Calculated properties

dissociation step Co(CO)$_4$(ad) → Co(CO)$_3$(ad) + CO(ad) on Al/Co-terminated CoAl(110) precovered with 17.6 × 10¹⁴ Co atoms/cm², A = 0.91 nm²
functional: rev-vdW-DF2
d$_{TS}$(Co-C), breaking bond: 2.44 angstrom
abs(ν$_{imag}$) at the TS, rigid slab: 123 cm-1
net adsorbate charge at the transition state from Bader analysis: -1.87 e
ZPE correction to the forward barrier: -0.04 eV